- AlPO4 (aluminium orthophosphate) (space group I-4): PBE hole effective mass (harmonic mean over directions) 4.956 m_0